Simulation summary

formula, symmetry, method, result, expt.
rutile NbO₂, "P4₂/mnm, no. 136", r²SCAN, volumetric mass density 5.87 g/cm3; formation energy ΔEcp relative to the most competing phases 51 meV per atom; cohesive energy 6.78 eV atom⁻¹; DOS at the Fermi level 0.48 per eV per atom, "density = 5.9 g/cm³ (rutile type); NbO2 (tetragonal, I41/a): cohesive energy = 6.9272 eV per atom (0 K)"
AgGe2As3, Cmc21, r2SCAN+D4, volumetric mass density 5.60 g/cm3, -
Ir2CoGa, Fm-3m, r²SCAN, volumetric mass density 15.98 g/cm3; formation energy ΔEcp relative to the most competing phases 33 meV per atom; cohesive energy 5.64 eV atom⁻¹; DOS at the Fermi level 1.08 per eV per atom, -
calcium tantalum nitride CaTaN₂, "P4/nmm, no. 129", r²SCAN, volumetric mass density 6.96 g/cm3; cohesive energy 6.09 eV atom⁻¹; DOS at the Fermi level 0.53 per eV per atom, -